PBE predicts that beta-tin Ge has a vL (polycrystal) of 4.322 km/s, a speed of sound (shear waves, polycrystal) of 2.385 km/s and a Debye characteristic temperature from elastic data of 295.1 K. When Ge (Fd-3m) is measured, the longitudinal speed of sound is 5400 m/s and the transverse speed of sound is 3.1 km/s (293 K). When Ge (phase not stated) is measured, the Debye temperature is 374 K (low-temperature value).
PBEsol predicts that NbYO₄ (space group P-4m2) (at 12 GPa) (remark: doubtful) has a mh* (harmonic average over directions) of 1.349 m_e.